orthorhombic CsF₇Gd₂ (space group Cmmm) / r²SCAN / fluorine 2p occupation number per atom: 5.6 / occupied F 2p band center relative to the valence band maximum: -1.49 eV
cubic AlS₈W₄ (space group F4̄3m) / r²SCAN / total magnetic moment per atom: 0.08 μ_B/atom
Ba2Zn3Ga2 (space group C2/m) / r²SCAN / gallium 4p occupation number per atom: 3.2 / band center ε_4p − E_F of occupied Ga states: -2.06 eV
triclinic C₅H₇CdCl₂N₃O₃ (space group P1̄) / r2SCAN+rVV10 / stiffness coefficient c45: 3.0 GPa / stiffness coefficient c46: 0.9 GPa / stiffness coefficient c56: -0.5 GPa
ScCoGa (space group P-62m) / r²SCAN / stiffness coefficient c11: 163 GPa / stiffness coefficient c12: 83.1 GPa / stiffness coefficient c13: 85.5 GPa / stiffness coefficient c33: 137 GPa / stiffness coefficient c44: 69.4 GPa
RbAgNpCl6 (space group P-31c) / r2SCAN+rVV10 / electron effective mass in the ab plane: 38 mₑ / electron effective mass along the c axis: 24 mₑ
hexagonal C₂PTa₃ (space group P6₃/mmc) / r²SCAN / ε_2^inter(3 eV): 13 / ε_2^inter(5 eV): 8.9
rhombohedral CuFe₃Sb₁₂ (space group R3̄) / r²SCAN / d(log moment)/d(log volume): 4.27 / bulk modulus B: 79.7 GPa